Q: What does r2SCAN+rVV10 give for a free-standing Hf$_{0.5}$Zr$_{0.5}$O$_{2}$ slab (parent phase: monoclinic P21/c, orientation: (-101), cation layers: 8) (Hf/Zr alternating plane by plane, lateral cell relaxed, areas of the unrelaxed cut, unpassivated) (remark: not checked against measurements)?
A: The effective coordination number in cation layer 1 (counted from the surface, mean of both faces) is 4.8, the effective coordination number in cation layer 2 (counted from the surface, mean of both faces) is 6.8, the effective coordination number in cation layer 3 (counted from the surface, mean of both faces) is 6.9 and the effective coordination number in cation layer 4 (counted from the surface, mean of both faces) is 6.8.

Q: What does r2SCAN+rVV10 give for a freestanding (101)-oriented ZrO$_{2}$ thin film 8 cation layers thick, cut from the ferroelectric orthorhombic Pca2_1 phase (spontaneous polarization along c, positive termination takes up 1 OH⁻ and negative termination 1 H⁺, both per 37 Å²) (remark: not checked against measurements)?
A: The effective coordination number in cation layer 1 (counted from the polarization's positive face) is 5.2, the effective coordination number in cation layer 2 (counted from the polarization's positive face) is 6.7, the effective coordination number in cation layer 3 (counted from the polarization's positive face) is 6.8, the effective coordination number in cation layer 4 (counted from the polarization's positive face) is 6.7, the effective coordination number in cation layer 5 (counted from the polarization's positive face) is 6.7 and the effective coordination number in cation layer 6 (counted from the polarization's positive face) is 6.8.